According to mBEEF, ScMnSi(001) surface (No. 129) (thickness t = 13.3 Å) has a density of states within about 0.2 eV of the Fermi level of 0.377 states/eV per atom, a spin polarisation near the Fermi level of -33.46 % and a largest spin moment on one atom of 2.300 μB.
According to DFT (r2SCAN), LaHfAs2(10-10) surface (No. 166) (thickness t = 9.2 Å) has a density of states within about 0.2 eV of the Fermi level of 0.524 states/eV per atom.
According to DFT (r2SCAN), a film, in (100) orientation, of YbRu2Si2 (around 8 angstroms thick, outermost ruthenium swapped out for gold) has a density of states within about 0.2 eV of the Fermi level of 0.481 states/eV per atom.
At the hybrid DFT (HSE06) level, Sr3In4Ge2(110) surface (No. 12) (thickness t = 8.6 Å) shows a density of states within about 0.2 eV of the Fermi level of 0.329 states/eV per atom.
At the BEEF-vdW level, PdFeOTe(101) surface (No. 129) (thickness t = 3.5 Å) (remark: doubtful: the cells may differ in a second way, such as a distortion that only some of them made, so their differences needn't come from the stated change) shows a density of states within about 0.2 eV of the Fermi level of 0.767 states/eV per atom, a spin polarisation near the Fermi level of -19.82 % and a largest spin moment on one atom of 3.005 μB.
According to DFT (PBEsol), Ni7Zn3 (No. 12) has a density of states within about 0.2 eV of the Fermi level of 0.960 states/eV per atom, a spin polarisation near the Fermi level of -33.06 % and a largest spin moment on one atom of 0.311 μB.
According to AM05, BaPdSn(110) surface (No. 198) (thickness t = 10.0 Å) has a density of states within about 0.2 eV of the Fermi level of 0.443 states/eV per atom.
At the SOGGA level, Nb5Te4(110) surface (No. 87) (thickness t = 7.3 Å) shows a density of states within about 0.2 eV of the Fermi level of 0.562 states/eV per atom.
At the r²SCAN+rVV10 level, YNi2B2C (I4/mmm) shows a density of states within about 0.2 eV of the Fermi level of 0.483 states/eV per atom.
At the DFT-LDA level, Ti6MoCu (No. 139) shows a density of states within about 0.2 eV of the Fermi level of 1.238 states/eV per atom.
At the HSE03 level, MgRh3In2(10-10) surface (No. 164) (thickness t = 15.5 Å) shows a density of states within about 0.2 eV of the Fermi level of 0.318 states/eV per atom.
At the hybrid DFT (HSE06) level, the (100) surface of V4N3 (I4/mmm) (8.1 Å film) shows a density of states within about 0.2 eV of the Fermi level of 0.337 states/eV per atom.
According to OFR2, Ti3SnC (No. 127) has a density of states within about 0.2 eV of the Fermi level of 0.934 states/eV per atom.
According to MS1, Ti5Pd(110) surface (No. 123) (thickness t = 4.1 Å) has a density of states within about 0.2 eV of the Fermi level of 1.101 states/eV per atom.
At the hybrid DFT (HSE06) level, Ni3Bi2Te2 (No. 12) shows a density of states within about 0.2 eV of the Fermi level of 0.466 states/eV per atom.
According to OFR2, Ti4CO5(100) surface (No. 12) (thickness t = 12.2 Å) has a density of states within about 0.2 eV of the Fermi level of 0.338 states/eV per atom.
According to hybrid DFT (HSE06), the (110) surface of LaHfRh2 (P4/mmm) (4.6 Å film) (remark: doubtful) has a density of states within about 0.2 eV of the Fermi level of 0.549 states/eV per atom.
At the hybrid DFT (HSE06) level, AlB2-type TaB2(10-11) surface (No. 191) (thickness t = 12.4 Å) shows a density of states within about 0.2 eV of the Fermi level of 0.181 states/eV per atom.
At the hybrid DFT (HSE06) level, Ni3CuSn3 (No. 8) shows a density of states within about 0.2 eV of the Fermi level of 0.365 states/eV per atom.
At the DFT (PBEsol) level, a film, in (100) orientation, of LaIr2Al2 (around 8 Å in thickness, indices relative to the ordered structure's axes) shows a density of states within about 0.2 eV of the Fermi level of 0.565 states/eV per atom.
At the r²SCAN+SOC level, Ba3Au4Cu2(001) surface (No. 12) (thickness t = 8.7 Å) (remark: doubtful) shows a density of states within about 0.2 eV of the Fermi level of 0.328 states/eV per atom.
At the DFT-LDA level, RhSn4(110) surface (No. 68) (thickness t = 11.1 Å) shows a density of states within about 0.2 eV of the Fermi level of 0.438 states/eV per atom.
At the SOGGA level, Mg3YCu3(0001) surface (No. 176) (thickness t = 10.9 Å) shows a density of states within about 0.2 eV of the Fermi level of 0.543 states/eV per atom.
At the DFT (r2SCAN) level, the (100) surface of NbW2 (Cmmm) (9.6 Å film) shows a density of states within about 0.2 eV of the Fermi level of 0.826 states/eV per atom.